DFT results

Ir(111)-(2×2) with 0.25 ML of O in fcc sites, Si atom (bonded to 3 H and N) of intact adsorbed SiH3(NEt2), adsorbed at a surface density of 0.98 × 10¹⁴ per cm² by r2SCAN on r2SCAN+rVV10 geometries (remark: at best metastable, as a reacted form is lower) => net Bader charge of the silicon atom in the ground state 2.72 e, Si Bader charge (core-hole state, incl. hole charge) 2.01 e, extra electrons in the adsorbate's Bader volumes with the core hole relative to the ground state (overestimate of charge transfer) 0.45
ordered Hf0.5Zr0.5O2 (#7), (Si(Hf)–W(Hf)) defect complex, polar orthorhombic phase, Hf and Zr in alternate (001) planes, charge +2, atom: Si with 4 O at 1.65 to 1.69 Å, part of the defect by DFT-r2SCAN => net Bader charge on Si in the ground state 3.16 e
fluorine-passivated Si(100)-2×1 surface with a single F on every dimer atom, Si atom (in C6H15O3Si; bonded to 3 O, and to F of the surface) of reacted Si(OEt)4 (split into C6H15FO3Si (with F from the slab, with no bond to the surface) and C2H5O (on Si)), adsorbed at a surface density of 0.85 × 10¹⁴ per cm² by r2SCAN on r2SCAN+rVV10 geometries (remark: other products may be lower) => net Bader charge of the silicon atom in the ground state 3.22 e, Si Bader charge (core-hole state, incl. hole charge) 3.47 e, extra electrons in the adsorbate's Bader volumes with the core hole relative to the ground state (overestimate of charge transfer) 0.19
bare (10-10) face of GaN, Si atom (in C2H7Si; bonded to H and 2 C, and to N of the surface) of reacted SiHMe3 (split into C2H7Si (on N) and CH3 (on Ga)), adsorbed at a surface density of 1.01 × 10¹⁴ per cm² by r2SCAN on r2SCAN+rVV10 geometries (remark: other products may be lower) => net Bader charge of the silicon atom in the ground state 2.79 e, Si Bader charge (core-hole state, incl. hole charge) 2.01 e, extra electrons in the adsorbate's Bader volumes with the core hole relative to the ground state (overestimate of charge transfer) 0.45
bare β-Si3N4(0001), surface Si atom (bonded to 3 N, and to O of the adsorbate; 0.2 Å below the adsorbate-free surface's top heavy atom) beside intact adsorbed N2O, coverage 0.67 per nm² by r2SCAN on r2SCAN+rVV10 geometries (remark: the surface is metastable, as it has a lower form) => net Bader charge of the silicon atom in the ground state 3.08 e, Si Bader charge (core-hole state, incl. hole charge) 3.00 e
non-crystalline HfO2 carrying 6.7 fluorine atoms per nm² of surface, Si atom (in Cl3Si; bonded to 3 Cl, and to O of the surface) of reacted SiCl4 (split into Cl3Si (on O) and Cl (on Hf)), adsorbed at a surface density of 0.84 × 10¹⁴ per cm² by r2SCAN on r2SCAN+rVV10 geometries (remark: one small patch, and a learned potential made the glass; the surface is metastable, as it has a lower form; other products may be lower) => net Bader charge of the silicon atom in the ground state 2.99 e, Si Bader charge (core-hole state, incl. hole charge) 2.64 e, extra electrons in the adsorbate's Bader volumes with the core hole relative to the ground state (overestimate of charge transfer) 0.28
clean (111) surface of platinum, Si atom (in C3H9Si; bonded to 3 C, and to Pt of the surface) of reacted SiHMe3 (split into C3H9Si (on Pt) and H (on Pt)), adsorbed at a surface density of 0.94 × 10¹⁴ per cm² by r2SCAN on r2SCAN+rVV10 geometries (remark: other products may be lower) => net Bader charge of the silicon atom in the ground state 2.63 e, Si Bader charge (core-hole state, incl. hole charge) 1.55 e, extra electrons in the adsorbate's Bader volumes with the core hole relative to the ground state (overestimate of charge transfer) 0.99
Ru(0001), with a full layer of H in fcc hollows, Si atom (in a molecule with no bond to the surface; bonded to N and 3 C) of intact adsorbed trimethyl(pyrrolidino)silane, coverage 0.99 per nm² by r2SCAN on r2SCAN+rVV10 geometries => net Bader charge of the silicon atom in the ground state 2.87 e
amorphous SiO2 (OSiMe3: 2.1 nm⁻², OH: 2.1 nm⁻²), surface Si atom (bonded to O and 2 C, and to O of the adsorbate; 1.2 Å below the adsorbate-free surface's top heavy atom) beside reacted CF3COOH (turned into C3H4F3O2 (with CH3 from the slab, on Si)), adsorbed at a surface density of 0.69 × 10¹⁴ per cm² by r2SCAN on r2SCAN+rVV10 geometries (remark: one small patch, and a learned potential made the glass; the surface is metastable, as it has a lower form; other products may be lower) => net Bader charge of the silicon atom in the ground state 3.01 e, Si Bader charge (core-hole state, incl. hole charge) 2.57 e
ZrO2(-111) (monoclinic, hydroxylated, bridging OH at 4.5 nm⁻²), Si atom (in C4H13N2Si; bonded to H and 2 N, and to O of the surface) of the adsorbed product of the step O-H* + SiH(NMe2)3 → O-SiH(NMe2)2* + HNMe2, adsorbed at a surface density of 0.75 × 10¹⁴ per cm² by r2SCAN on r2SCAN+rVV10 geometries (remark: the product may have lower forms) => net Bader charge of the silicon atom in the ground state 3.00 e, Si Bader charge (core-hole state, incl. hole charge) 2.80 e, extra electrons in the adsorbate's Bader volumes with the core hole relative to the ground state (overestimate of charge transfer) 0.29
adsorbate-free (111) surface of CoSi2 with Si/Co/Si as its top three atomic layers, surface Si atom (bonded to 3 Co and 3 Si, and to Cl of the adsorbate; 0.1 Å below the adsorbate-free surface's top heavy atom) beside reacted GaCl3 (split into Cl2Ga (on Co and Si) and Cl (on Co and Si)), adsorbed at a surface density of 0.91 × 10¹⁴ per cm² by r2SCAN on r2SCAN+rVV10 geometries (remark: other products may be lower) => net Bader charge of the silicon atom in the ground state 0.95 e, Si Bader charge (core-hole state, incl. hole charge) 0.02 e
wurtzite ZnO(10-10) face after fluorination to 11.9 F atoms per nm², Si atom (in ClH2Si; bonded to 2 H and Cl, and to F of the surface) of reacted SiH2Cl2 (split into ClFH2Si (with F from the slab, with no bond to the surface) and Cl (on Zn)), adsorbed at a surface density of 0.75 × 10¹⁴ per cm² by r2SCAN on r2SCAN+rVV10 geometries (remark: the surface is metastable, as it has a lower form; other products may be lower) => net Bader charge of the silicon atom in the ground state 2.86 e, Si Bader charge (core-hole state, incl. hole charge) 2.27 e, extra electrons in the adsorbate's Bader volumes with the core hole relative to the ground state (overestimate of charge transfer) 0.22
4H-silicon carbide, point defect Ir(i), polytype 4H, total charge Q = -1 by DFT-r2SCAN => q_Bader(Si) averaged over 2 atoms 4.0 Å from the defect center 2.77 e
bare W(110), Si atom (in C5H13O2Si; bonded to 2 O and C, and to W of the surface) of reacted Si(nPr)(OMe)3 (split into C5H13O2Si (on W) and CH3O (on W)), coverage 0.67 per nm² by r2SCAN on r2SCAN+rVV10 geometries (remark: other products may be lower) => net Bader charge of the silicon atom in the ground state 1.89 e, Si Bader charge (core-hole state, incl. hole charge) 1.43 e, extra electrons in the adsorbate's Bader volumes with the core hole relative to the ground state (overestimate of charge transfer) 0.93
hexagonal lanthana (#164), (Hf(La)–Si(La)) defect complex, charge +2, atom: Si with 4 O at 1.63 to 1.68 Å, part of the defect by DFT-r2SCAN => net Bader charge on Si in the ground state 3.15 e
HfSiO4 (I41/amd), Al on Si's site next to Si on Hf's site, charge -1, atom: Si with 5 O at 1.70 to 1.91 Å and 1 Si at 2.55 Å, part of the defect by DFT-r2SCAN => net Bader charge on Si in the ground state 3.19 e, change in Si Bader charge relative to the perfect crystal 0.00 e
bare β-Ga2O3 (010) surface, Si atom (bonded to 2 N and 2 C) of intact adsorbed SiMe2(NMe2)2, adsorbed at a surface density of 0.73 × 10¹⁴ per cm² by r2SCAN on r2SCAN+rVV10 geometries (remark: the surface is metastable, as it has a lower form; at best metastable, as a reacted form is lower) => net Bader charge of the silicon atom in the ground state 2.87 e, Si Bader charge (core-hole state, incl. hole charge) 2.19 e, extra electrons in the adsorbate's Bader volumes with the core hole relative to the ground state (overestimate of charge transfer) 0.18
clean (110) surface of tantalum, Si atom (in C3H9Si; bonded to 3 C, and to 3 Ta of the surface) of reacted SiMe3Cl (split into C3H9Si (on Ta) and Cl (on Ta)), adsorbed at a surface density of 0.81 × 10¹⁴ per cm² by r2SCAN on r2SCAN+rVV10 geometries (remark: other products may be lower) => net Bader charge of the silicon atom in the ground state 1.54 e, Si Bader charge (core-hole state, incl. hole charge) 0.76 e, extra electrons in the adsorbate's Bader volumes with the core hole relative to the ground state (overestimate of charge transfer) 0.81
Si0.5Ge0.5(100)-(2×1) with the dangling bond of every dimer atom saturated by one Cl, surface Si atom (bonded to Si and 2 Ge, and to O of the adsorbate; 4.6 Å below the adsorbate-free surface's top heavy atom) beside reacted O3 (split into 2 × O (on Si) and O (on Ge and Si)), adsorbed at a surface density of 0.82 × 10¹⁴ per cm² by r2SCAN on r2SCAN+rVV10 geometries (remark: one random arrangement of the alloy; other products may be lower) => net Bader charge of the silicon atom in the ground state 1.06 e, Si Bader charge (core-hole state, incl. hole charge) 0.17 e
clean (010) face of orthorhombic NiSi (Pnma, shortest axis b), surface Si atom (bonded to 4 Ni and Si, and to Al of the adsorbate; 0.1 Å above the adsorbate-free surface's top heavy atom) beside intact adsorbed AlHMe2, adsorbed at a surface density of 0.89 × 10¹⁴ per cm² by r2SCAN on r2SCAN+rVV10 geometries (remark: the thin slab distorts; the surface is metastable, as it has a lower form; partly dissociated, with a bond stretched by over 18%; at best metastable, as a reacted form is lower) => net Bader charge of the silicon atom in the ground state -0.26 e, Si Bader charge (core-hole state, incl. hole charge) -0.91 e
hydrogen-passivated Ge(100)-2×1 surface with a single H on every dimer atom, Si atom (in Cl5Si2; bonded to 2 Cl and Si, and to Ge of the surface) of the adsorbed product of the step Ge-H* + Si2Cl6 → Ge-Si(SiCl3)Cl2* + HCl (SiCl3 = trichlorosilyl), adsorbed at a surface density of 0.78 × 10¹⁴ per cm² by r2SCAN on r2SCAN+rVV10 geometries (remark: the product may have lower forms) => net Bader charge of the silicon atom in the ground state 1.59 e, Si Bader charge (core-hole state, incl. hole charge) 0.56 e, extra electrons in the adsorbate's Bader volumes with the core hole relative to the ground state (overestimate of charge transfer) 0.63
tetragonal niobium trialuminide (#139), point defect Si(Al), most favorable crystallographically distinct site by DFT-r2SCAN => Bader charge on Si -1.50 e, Si site moment, m(Si) 0 Bohr magnetons, relaxation volume -3.6 Å3, shortest Si-Al interatomic distance 2.70 angstrom, shortest Si-Nb interatomic distance 2.83 angstrom